Calculated properties

When a neutral vacancy on the Au sublattice in MgBe4Au3 intermetallic in R3 (supercell size: 32 atoms) is calculated with PBE, the mean density of states in a window of roughly ±0.4 eV centred on EF is 0.227 states/eV per atom.
We ran PBEsol on TiTaGe2 (titanium tantalum germanide) in Amm2 and found that its mean density of states in a window of roughly ±0.2 eV centred on EF is 0.476 states/eV per atom, its average electron speed at the Fermi level is 5.795 10⁵ m/s, its GH is 48.19 GPa, its modulus of elasticity (Hill average) is 131.1 GPa, its Poisson's ratio (Voigt–Reuss–Hill average) is 0.360 and its longitudinal sound velocity vl (polycrystalline) is 4.787 km/s.
When ScSbSe2Te in R3m is calculated with PET-OMAD-S+D3(BJ) (machine-learned potential), the V/N is 24.6 Å³/atom.
When ordered TaAs0.5P0.5 in Pc is calculated with PBEsol, the calculated band gap Eg is 0.00 eV.